Computed values

compound & case & method & remark & ¹⁷O quadrupole coupling constant (C_Q) [MHz] \\
\hline
amorphous form of InGaZnO$_4$ & O atom (bonded to 2 In and 2 Ga; 3.97 Å from the defect) at an O vacancy (charge +2; the missing O was bonded to 2 In and 1 Zn; nearest metals Zn at 2.1 Å, In at 2.2 Å, In at 2.4 Å, Ga at 3.1 Å and Ga at 3.4 Å) & LAK on r2SCAN geometries & such values missed their lab check; a learned potential made the glass & -3.18 \\